Q: What does optB86b-vdW give for a Te dopant on a S site (site 7 of 8) in HfNbSn2S8 in P3m1, #156 (substituted fraction x = 1/24) (remark: doubtful: the cells may differ in a second way, such as a distortion that only some of them made, so their differences needn't come from the stated change)?
A: The DOS near E_F (about ±0.4 eV) is 0.229 states/eV per atom.

Task: estimate the SevenNet-0 (machine-learned potential) result for CaPbSn2O6 in P4/mmm, #123.
Answer: volume 13.7 A^3/atom